Simulation summary

formula, case, theory, remark, result
"SiH3Cl* → SiH2Cl* + H* step on Ni/Si-terminated NiSi(111) carrying 1.9 preadsorbed N,N'-dimethylacetamidinate (Me-amd) ligands per nm²", "1.54 nm² cell, Me-amd: N,N'-dimethylacetamidinate", r²SCAN+rVV10//rev-vdW-DF2, "not checked against measurements; an adsorbed state may be short-lived; the layer rearranges into a higher form than its reference, and a lower one may exist; the search may have missed a lower arrangement of the layer", reaction energy with each species adsorbed separately -1.19 eV
"hydroxylated monoclinic HfO2(-111), with 2.3 terminal OH and 2.3 bridging OH per nm²", "reaction O-H* + O-Hf(OtBu)3* → (O)2Hf(OtBu)2* + tBuOH (later ligand exchange; following O-H* + Hf(OtBu)4 → O-Hf(OtBu)3* + tBuOH; the grafted Hf is bonded to two O of the surface), 1.31 nm² cell", RPBE//r²SCAN+rVV10, not checked against measurements, "overall reaction energy to separated products, best site found 0.29 eV"
"stepped (0001) surface of 4H-SiC (bilayer step height), all other surface sites capped by H", "reaction CH3* + H* → CH2* + H2(g) (elimination from an adsorbed fragment; the group's H leaves with the other site's H) at two neighbouring atoms of a step's edge (C-CH3 and C-H), 2.62 nm² cell", HSE06-D3(BJ)//r²SCAN+rVV10, not checked against measurements, "ΔE to the non-interacting products (reaction energy) 4.13 eV; ΔEr to the adsorbed product state, prior to desorption 4.02 eV; desorption energy of the gas-phase product 0.10 eV"
amorphous SiO2 of low density, "reaction Si-O + HCl → Si-Cl + H-O of one molecule with one Si-O bond, at one 1.64 Å bond picked for a low product, with the attacked Si bonded to 4 O, and the leaving O to 2 Si at an angle of 134° to the bond", r²SCAN on r²SCAN+rVV10 geometries, the same calculation in r2SCAN+rVV10 missed its lab check on reaction energies; the glass is a bond-switching model, product-state energy with the free molecule plus empty glass as the zero of energy (negative = more stable) -0.05 eV
the reaction SiI3N(CH3)2* → N(CH3)2* + SiI3* on Mo/Si-terminated tetragonal MoSi2(110), -, optB88-vdW//rev-vdW-DF2, not checked against measurements, reaction energy with each species adsorbed separately -0.28 eV
the reaction Co(tmeda)Cl2* + SiI3* → Co(tmeda)Cl* + SiClI3* on Co/Si-terminated CoSi2(110), tmeda: tetramethylethylenediamine, r²SCAN+rVV10//rev-vdW-DF2, this method puts whole depositions too far uphill, reaction energy with each species adsorbed separately 0.55 eV
reaction CH3OH* → CH3* + OH* on Ru(10-15) precovered with 2.4 Me-amd per nm², "1.69 nm² cell, Me-amd: N,N'-dimethylacetamidinate", optB88-vdW//rev-vdW-DF2, not checked against measurements, reaction energy with each species adsorbed separately -0.68 eV
conversion of Mo((CH3)3CN)2(NH3)* to Mo((CH3)3CN)2(NH2)* + H* on the Mo/N-terminated (001) facet of β-Mo2N, -, r²SCAN+rVV10//rev-vdW-DF2, this method puts whole depositions too far uphill; the program warned about an electronic state, reaction energy with each species adsorbed separately -0.86 eV
the reaction CHCHC* → CHC* + CH* on Ni-terminated δ-Ni2Si(100) (axes b < a < c) precovered with 15.3 Si per nm², 1.05 nm² cell, optB88-vdW//rev-vdW-DF2, not checked against measurements, reaction energy with each species adsorbed separately -0.24 eV
surface reaction CH3(ads) + O(ads) → CH2(ads) + OH(ads) on Rh(100), -, rev-vdW-DF2, not checked against measurements, reaction energy with each species adsorbed separately -0.25 eV
clean (110) surface of W, "reaction AlMe* → Al* + Me* (further dissociation; following AlMe3 → AlMe2* + Me* and then AlMe2* → AlMe* + Me*; the grafted Al is bonded to four W of the surface), 1.13 nm² cell", r²SCAN+rVV10, not checked against measurements, "reaction energy, E(products) − E(reactants) 0.63 eV; energy of reaction to the product, lowest-energy site found 0.02 eV"
the reaction NH3* → NH2* + H* on Mo(321) precovered with 7.2 Br per nm², 1.11 nm² cell, RPBE//rev-vdW-DF2, not checked against measurements, reaction energy with each species adsorbed separately -0.76 eV
otherwise H-covered Ge(110), "reaction I* + H* → HI(g) (recombinative desorption) at two top atoms that face each other across a trough (Ge-I and Sn-H), 1.36 nm² cell", r²SCAN+rVV10, not checked against measurements, ΔE to the non-interacting products (reaction energy) 2.32 eV
the reaction ZrCp2Cl2* → ZrCpCl2* + (Cp)* on Al-terminated D023-ZrAl3(110), -, RPBE//rev-vdW-DF2, this method puts whole depositions too far uphill, reaction energy with each species adsorbed separately -0.20 eV
reaction Pt(MeCp)(CH3)3* + H* → Pt(MeCp)(CH3)2* + CH4* on Pt(111), -, rev-vdW-DF2, "this method puts whole depositions too far uphill; an adsorbate's ring lies on the surface, and has nearly left its metal", reaction energy with each species adsorbed separately -1.97 eV
Hf(NH3)F3(ad) → Hf(NH2)(HF)F2(ad) on HfN(100) (Hf/N-terminated), -, r²SCAN+rVV10//rev-vdW-DF2, this method puts whole depositions too far uphill, reaction energy with each species adsorbed separately 1.57 eV
"Si(100)-(2×1), with one OH and one H on each dimer, and every OH on the same side of the row", "reaction O-H* + O-InMe2* → (O)2InMe* + CH4 (later ligand exchange; following O-H* + InMe3 → O-InMe2* + CH4; the grafted In is bonded to one O and one OH of the surface), 1.18 nm² cell", RPBE//r²SCAN+rVV10, not checked against measurements, E(separated products) − E(initial state) -0.30 eV; surface reaction energy before desorption of the gaseous product -0.25 eV; E_des of the gas-phase product -0.06 eV
the reaction cyclo[CCHCHCHCHCHCHCH]* → CHCHCHCHCHCCHCH* on Al/Cu-terminated η2-CuAl(001) (axes b < c < a), -, RPBE//rev-vdW-DF2, not checked against measurements, reaction energy with each species adsorbed separately 0.28 eV
amorphous phase of SrTiO3, "reaction Sr-O + NH3 → Sr-NH2 + H-O of one molecule with one Sr-O bond, at one 2.54 Å bond picked for a low transition state, with the attacked Sr bonded to 6 O, and the leaving O to 1 Ti and 3 Sr at angles of 98°, 109° and 133° to the bond", rev-vdW-DF2 on r²SCAN+rVV10 geometries, the same calculation in r2SCAN+rVV10 missed its lab check on reaction energies; a learned potential made the glass; other bonds change too; the search is unsure in glasses with a metal; the attacked bond doesn't fully break, product-state energy with the free molecule plus empty glass as the zero of energy (negative = more stable) 0.29 eV
adsorbate-free GaSb(110), "etch step (*Cl)(*SbCl)GaCl2 → the surface without it + GaCl3(g) (GaCl3 leaving; once the site has reacted with 3 Cl2), 1.58 nm² cell", rev-vdW-DF2//r²SCAN+rVV10, not checked against measurements; it's only for a move to another site; other bonds change too, reaction energy with the products still adsorbed -1.10 eV
F-covered Ge(110) with one adatom bound to each topmost Ge, "etch step (*Ge)GeF3 + *Ge-F → *Ge + *Ge + GeF4(g) (GeF4 leaving, with a neighbour's F; once the site has reacted with 2 F2), 1.36 nm² cell", RPBE//r²SCAN+rVV10, r2SCAN+rVV10 missed its lab check on desorption; may include the relief of strain in an etched pit; other bonds change too, net energy change of the reaction ending in isolated products -1.31 eV
the reaction HfI4* + SiI3* → HfI3* + SiI4* on Si-terminated HfSi(210) (axes b < c < a), -, RPBE//rev-vdW-DF2, this method puts whole depositions too far uphill; an adsorbate has partly split; a pose with a barely broken bond is lower, reaction energy with each species adsorbed separately 0.73 eV
the reaction Al(EtCp)I2* → Al(EtCp)I* + I* on Al-terminated Ni2Al3(10-11), -, optB88-vdW//rev-vdW-DF2, "this method puts whole depositions too far uphill; an adsorbate's ring lies on the surface, and has nearly left its metal", reaction energy with each species adsorbed separately -0.22 eV
amorphous phase of MgSiO3, "reaction Mg-O + NH3 → Mg-NH2 + H-O of one molecule with one Mg-O bond, at one 1.97 Å bond picked for a low transition state, with the attacked Mg bonded to 4 O, and the leaving O to 1 Si and 2 Mg at angles of 91° and 141° to the bond", r²SCAN on r²SCAN+rVV10 geometries, the same calculation in r2SCAN+rVV10 missed its lab check on reaction energies; a learned potential made the glass; other bonds change too; the search is unsure in glasses with a metal; the attacked bond doesn't fully break, product-state energy with the free molecule plus empty glass as the zero of energy (negative = more stable) 0.03 eV
α-Al2O3(0001) hydroxylated to 15.3 bridging OH/nm², "reaction O-H* + YCp3 → O-Y(C5H5)2* + CpH (first ligand exchange), 1.37 nm² cell", r²SCAN+rVV10, not checked against measurements, "E_rxn (non-interacting reactants to non-interacting products) -0.42 eV; overall reaction energy at the most favourable site found (isolated reactants → isolated products) -0.74 eV; reaction energy ΔEr before product desorption, referenced to the separated reactants -1.05 eV; E_des of the gas-phase product 0.63 eV"
"hydrogenated amorphous silicon, with 10% H (modelled as H12Si108)", "reaction Si-H + CH3OH → Si-OCH3 + H2 of one molecule with one Si-H bond, at one 1.5 Å bond picked as typical, with the attacked Si bonded to H at 1.50, Si at 2.33, Si at 2.35 and Si at 2.48 Å, and the leaving H to 1 Si", rev-vdW-DF2 on r²SCAN+rVV10 geometries, the same calculation in r2SCAN+rVV10 missed its lab check on reaction energies; a learned potential made the glass; some cells of the glass have a lower form, overall reaction energy from the separated molecule and glass to the reacted glass and gaseous by-product (negative if exothermic) -0.02 eV
Si(CH3)2(OC(CH3)(CHC(CH3)(O)))* dissociation to CH3* + Si(CH3)(OC(CH3)(CHC(CH3)(O)))* on the (111) facet of copper, -, rev-vdW-DF2, not checked against measurements, reaction energy with each species adsorbed separately 0.88 eV
"AlH(CH3)2* → AlH(CH3)* + CH3* on Cl-precovered, Al-terminated RuAl(100) (5.6 Cl/nm²)", 1.07 nm² cell, rev-vdW-DF2, this method puts whole depositions too far uphill; the search may have missed a lower arrangement of the layer, reaction energy with each species adsorbed separately 0.10 eV
CH2CHCHC* → CHCHCHC* + H* on θ-CuAl2(101) (Al/Cu-terminated), -, rev-vdW-DF2, not checked against measurements; the surface itself rearranges, reaction energy with each species adsorbed separately 0.30 eV
amorphous phase of Zn2SiO4, "reaction Si-O + HCl → Si-Cl + H-O of one molecule with one Si-O bond, at one 1.61 Å bond picked as typical, with the attacked Si bonded to 4 O, and the leaving O to 1 Si and 2 Zn at angles of 108° and 143° to the bond", r²SCAN on r²SCAN+rVV10 geometries, the same calculation in r2SCAN+rVV10 missed its lab check on reaction energies; a learned potential made the glass; other bonds change too; the search is unsure in glasses with a metal; the molecule falls apart with no barrier; the attacked bond doesn't fully break; includes a lasting rearrangement of the glass, product-state energy with the free molecule plus empty glass as the zero of energy (negative = more stable) 1.27 eV
reaction Si2Cl6* → 2 SiCl3* on Si/Ti-terminated C54-TiSi2(131) (axes a < b < c), -, optB88-vdW//rev-vdW-DF2, not checked against measurements, reaction energy with each species adsorbed separately -2.87 eV
organosilicate glass (SiCOH) with CH2 as a quarter of its bridges (modelled as Si32C16O48H32), "reaction Si-C + CH3OH → Si-OCH3 + H-C of one molecule with one Si-C bond, at one 1.84 Å bond picked for a low product, with the attacked Si bonded to 3 O and 1 C, and the leaving C to 2 H and 2 Si at angles of 106°, 111° and 117° to the bond", rev-vdW-DF2 on r²SCAN+rVV10 geometries, the same calculation in r2SCAN+rVV10 missed its lab check on reaction energies; the glass is a bond-switching model, product-state energy with the free molecule plus empty glass as the zero of energy (negative = more stable) -1.20 eV